{"compound": "MoW2Si3Ge3", "space_group": "No. 5", "method": "PET-MAD-S 1.6 (machine-learned potential)", "formation enthalpy [eV per atom]": -0.08}
{"compound": "α-MgCl2", "space_group": "R-3m", "system": "sheet, 1 layer", "method": "PET-MAD-S 1.6+D3(BJ) (machine-learned potential)", "formation enthalpy [eV per atom]": -2.18}